First-principles data

Ga1 Se1 (I4/mcm) by r2SCAN with independent particles and HSE06's gap → difference in optical absorption threshold between polarizations 0.59 eV, ε_∞ (IPA) 9.97, maximum theoretical power conversion efficiency (PCE) of a solar absorber layer 500 nm thick 4.4 %, α at λ = 589 nm 1.50 per μm; vs experiment: Ga1 Se1 (phase not stated): electronic permittivity = 7.443 (high frequency)
Ca10 Li2 S18 Si4 Sr5 (P3m1) by r2SCAN+rVV10 with independent particles and HSE06's gap → difference in optical absorption threshold between polarizations 2.00 eV, ε_∞ (IPA) 5.08, maximum theoretical power conversion efficiency (PCE) of a solar absorber layer 500 nm thick 23.6 %, α at λ = 589 nm 1.41 per μm